First-principles data

Pt3Sb2 (Ibam, no. 72) (r2SCAN-relaxed structure, c < a < b) was studied in HSE06 + Boltzmann transport with a constant mean free path (remark: not checked against measurements), where its transverse orbital magnetoresistance Δρ/ρ (averaged over three axes, with field times mean free path at 100 T nm) equals 2.4 %, its transverse orbital magnetoresistance Δρ/ρ (averaged over three axes, with field times mean free path at 1000 T nm) equals 65 %, its longitudinal orbital magnetoresistance Δρ/ρ (averaged over three axes, with field times mean free path at 100 T nm) equals 0.88 % and its longitudinal orbital magnetoresistance Δρ/ρ (averaged over three axes, with field times mean free path at 1000 T nm) equals 17 %.

Within HSE06 + Boltzmann transport with a constant mean free path, PdCu4 (P42/m) (r2SCAN structure) (remark: not checked against measurements) is found to have a transverse orbital magnetoresistance Δρ/ρ (averaged over three axes, with field times mean free path at 100 T nm) of 7.5 %, a transverse orbital magnetoresistance Δρ/ρ (averaged over three axes, with field times mean free path at 1000 T nm) of 120 %, a longitudinal orbital magnetoresistance Δρ/ρ (averaged over three axes, with field times mean free path at 100 T nm) of 4.2 % and a longitudinal orbital magnetoresistance Δρ/ρ (averaged over three axes, with field times mean free path at 1000 T nm) of 52 %.

Within LAK + Boltzmann transport with a constant mean free path, Li2La2Ge3 (Cmcm, no. 63) (r2SCAN cell and atomic positions, with b > c > a) (remark: not checked against measurements) is found to have a transverse orbital magnetoresistance Δρ/ρ (averaged over three axes, with field times mean free path at 100 T nm) of 10 %, a transverse orbital magnetoresistance Δρ/ρ (averaged over three axes, with field times mean free path at 1000 T nm) of 250 %, a longitudinal orbital magnetoresistance Δρ/ρ (averaged over three axes, with field times mean free path at 100 T nm) of 4.6 % and a longitudinal orbital magnetoresistance Δρ/ρ (averaged over three axes, with field times mean free path at 1000 T nm) of 45 %.

Within r²SCAN+SOC + Boltzmann transport with a constant mean free path, Zr2CuSi4 (Cmcm, no. 63) (r2SCAN-relaxed structure, c < a < b) (remark: not checked against measurements) is found to have a transverse orbital magnetoresistance Δρ/ρ (averaged over three axes, with field times mean free path at 100 T nm) of 3.2 %, a transverse orbital magnetoresistance Δρ/ρ (averaged over three axes, with field times mean free path at 1000 T nm) of 82 %, a longitudinal orbital magnetoresistance Δρ/ρ (averaged over three axes, with field times mean free path at 100 T nm) of 1.2 % and a longitudinal orbital magnetoresistance Δρ/ρ (averaged over three axes, with field times mean free path at 1000 T nm) of 18 %.

Y2Ni2In (P4/mbm, no. 127) (r2SCAN-relaxed structure) was studied in HSE06 + Boltzmann transport with a constant mean free path (remark: not checked against measurements), where its transverse orbital magnetoresistance Δρ/ρ (averaged over three axes, with field times mean free path at 100 T nm) equals 3.6 %, its transverse orbital magnetoresistance Δρ/ρ (averaged over three axes, with field times mean free path at 1000 T nm) equals 74 %, its longitudinal orbital magnetoresistance Δρ/ρ (averaged over three axes, with field times mean free path at 100 T nm) equals 1.3 % and its longitudinal orbital magnetoresistance Δρ/ρ (averaged over three axes, with field times mean free path at 1000 T nm) equals 13 %.

Ta3S2 (Aem2, no. 39) (r2SCAN-relaxed structure, c < a < b) was studied in PBEsol + Boltzmann transport with a constant mean free path (remark: not checked against measurements; its Fermi surface is small, so slight doping could change this greatly), where its transverse orbital magnetoresistance Δρ/ρ (averaged over three axes, with field times mean free path at 100 T nm) equals 5.0 %, its transverse orbital magnetoresistance Δρ/ρ (averaged over three axes, with field times mean free path at 1000 T nm) equals 150 %, its longitudinal orbital magnetoresistance Δρ/ρ (averaged over three axes, with field times mean free path at 100 T nm) equals 2.7 % and its longitudinal orbital magnetoresistance Δρ/ρ (averaged over three axes, with field times mean free path at 1000 T nm) equals 38 %.

Within HSE06 + Boltzmann transport with a constant mean free path, Sr2Pt2Cd (Immm, no. 71) (structure optimized with r2SCAN, axes chosen so that c > b > a) (remark: not checked against measurements) is found to have a transverse orbital magnetoresistance Δρ/ρ (averaged over three axes, with field times mean free path at 100 T nm) of 0.92 %, a transverse orbital magnetoresistance Δρ/ρ (averaged over three axes, with field times mean free path at 1000 T nm) of 29 %, a longitudinal orbital magnetoresistance Δρ/ρ (averaged over three axes, with field times mean free path at 100 T nm) of 0.46 % and a longitudinal orbital magnetoresistance Δρ/ρ (averaged over three axes, with field times mean free path at 1000 T nm) of 12 %.

Lu3Cu3Ga8 (Immm, no. 71) (structure optimized with r2SCAN, axes chosen so that c > b > a) was studied in r²SCAN + Boltzmann transport with a constant mean free path (remark: not checked against measurements), where its transverse orbital magnetoresistance Δρ/ρ (averaged over three axes, with field times mean free path at 100 T nm) equals 3.9 %, its transverse orbital magnetoresistance Δρ/ρ (averaged over three axes, with field times mean free path at 1000 T nm) equals 75 %, its longitudinal orbital magnetoresistance Δρ/ρ (averaged over three axes, with field times mean free path at 100 T nm) equals 1.6 % and its longitudinal orbital magnetoresistance Δρ/ρ (averaged over three axes, with field times mean free path at 1000 T nm) equals 25 %.

Within PBEsol + Boltzmann transport with a constant mean free path, Li2AgSn (Fm-3m) (r2SCAN structure) (remark: not checked against measurements; the lattice has imaginary phonons at 295 K in one or more functionals) is found to have a transverse orbital magnetoresistance Δρ/ρ (averaged over three axes, with field times mean free path at 100 T nm) of 0.59 %, a transverse orbital magnetoresistance Δρ/ρ (averaged over three axes, with field times mean free path at 1000 T nm) of 28 %, a longitudinal orbital magnetoresistance Δρ/ρ (averaged over three axes, with field times mean free path at 100 T nm) of 0.29 % and a longitudinal orbital magnetoresistance Δρ/ρ (averaged over three axes, with field times mean free path at 1000 T nm) of 12 %.

LuCd3 (Cmcm, no. 63) (r2SCAN-relaxed structure, c < a < b) was studied in PBEsol + Boltzmann transport with a constant mean free path (remark: not checked against measurements), where its transverse orbital magnetoresistance Δρ/ρ (averaged over three axes, with field times mean free path at 100 T nm) equals 2.5 %, its transverse orbital magnetoresistance Δρ/ρ (averaged over three axes, with field times mean free path at 1000 T nm) equals 52 %, its longitudinal orbital magnetoresistance Δρ/ρ (averaged over three axes, with field times mean free path at 100 T nm) equals 1.0 % and its longitudinal orbital magnetoresistance Δρ/ρ (averaged over three axes, with field times mean free path at 1000 T nm) equals 18 %.

Within PBEsol + Boltzmann transport with a constant mean free path, BaPd5 (P6/mmm, no. 191) (r2SCAN-relaxed structure) (remark: not checked against measurements) is found to have a transverse orbital magnetoresistance Δρ/ρ (averaged over three axes, with field times mean free path at 100 T nm) of 2.1 %, a transverse orbital magnetoresistance Δρ/ρ (averaged over three axes, with field times mean free path at 1000 T nm) of 45 %, a longitudinal orbital magnetoresistance Δρ/ρ (averaged over three axes, with field times mean free path at 100 T nm) of 1.0 % and a longitudinal orbital magnetoresistance Δρ/ρ (averaged over three axes, with field times mean free path at 1000 T nm) of 17 %.

LuCu5 (F-43m) (r2SCAN structure) was studied in r²SCAN + Boltzmann transport with a constant mean free path (remark: not checked against measurements), where its transverse orbital magnetoresistance Δρ/ρ (averaged over three axes, with field times mean free path at 100 T nm) equals 3.9 %, its transverse orbital magnetoresistance Δρ/ρ (averaged over three axes, with field times mean free path at 1000 T nm) equals 71 %, its longitudinal orbital magnetoresistance Δρ/ρ (averaged over three axes, with field times mean free path at 100 T nm) equals 2.0 % and its longitudinal orbital magnetoresistance Δρ/ρ (averaged over three axes, with field times mean free path at 1000 T nm) equals 31 %.

BaPt4Ge12 (Im-3) (r2SCAN structure) was studied in LAK + Boltzmann transport with a constant mean free path (remark: not checked against measurements), where its transverse orbital magnetoresistance Δρ/ρ (averaged over three axes, with field times mean free path at 100 T nm) equals 5.4 %, its transverse orbital magnetoresistance Δρ/ρ (averaged over three axes, with field times mean free path at 1000 T nm) equals 120 %, its longitudinal orbital magnetoresistance Δρ/ρ (averaged over three axes, with field times mean free path at 100 T nm) equals 2.5 % and its longitudinal orbital magnetoresistance Δρ/ρ (averaged over three axes, with field times mean free path at 1000 T nm) equals 34 %.

Within PBEsol + Boltzmann transport with a constant mean free path, A15 Mo3Os (Pm-3n, no. 223) (r2SCAN-relaxed structure) (remark: not checked against measurements) is found to have a transverse orbital magnetoresistance Δρ/ρ (averaged over three axes, with field times mean free path at 100 T nm) of 3.6 %, a transverse orbital magnetoresistance Δρ/ρ (averaged over three axes, with field times mean free path at 1000 T nm) of 78 %, a longitudinal orbital magnetoresistance Δρ/ρ (averaged over three axes, with field times mean free path at 100 T nm) of 1.3 % and a longitudinal orbital magnetoresistance Δρ/ρ (averaged over three axes, with field times mean free path at 1000 T nm) of 19 %.

divanadium carbide (Pbcn, no. 60) (r2SCAN cell and atomic positions, with b > c > a) was studied in HSE06 + Boltzmann transport with a constant mean free path (remark: not checked against measurements), where its transverse orbital magnetoresistance Δρ/ρ (averaged over three axes, with field times mean free path at 100 T nm) equals 2.2 %, its transverse orbital magnetoresistance Δρ/ρ (averaged over three axes, with field times mean free path at 1000 T nm) equals 74 %, its longitudinal orbital magnetoresistance Δρ/ρ (averaged over three axes, with field times mean free path at 100 T nm) equals 1.4 % and its longitudinal orbital magnetoresistance Δρ/ρ (averaged over three axes, with field times mean free path at 1000 T nm) equals 34 %.

Within PBEsol + Boltzmann transport with a constant mean free path, ZrPd2 (I4/mmm, no. 139) (r2SCAN-relaxed structure) (remark: not checked against measurements; the lattice has imaginary phonons at 295 K in one or more functionals) is found to have a transverse orbital magnetoresistance Δρ/ρ (averaged over three axes, with field times mean free path at 100 T nm) of 0.98 %, a transverse orbital magnetoresistance Δρ/ρ (averaged over three axes, with field times mean free path at 1000 T nm) of 33 %, a longitudinal orbital magnetoresistance Δρ/ρ (averaged over three axes, with field times mean free path at 100 T nm) of 0.39 % and a longitudinal orbital magnetoresistance Δρ/ρ (averaged over three axes, with field times mean free path at 1000 T nm) of 16 %.